Calculated properties

silicon (100)-(2×1) with a single hydrogen on each dimer atom, etch step (*O)(*Si)(*SiH)SiF + HF(g) → (*O)(*Si)SiF2 + *SiH2 (HF breaking the Si-Si dimer bond; O inserted in one of its back bonds), simulation cell with a 1.18 nm² cross-section parallel to the surface
functional: r²SCAN+rVV10
change in zero-point energy from the adsorbed state to the transition state: -0.11 eV
ZPE correction to E_TS (referenced to separated reactants): -0.04 eV
change in zero-point energy on adsorption, before reaction: 0.07 eV
ΔZPE of reaction (separated reactants → product): 0.04 eV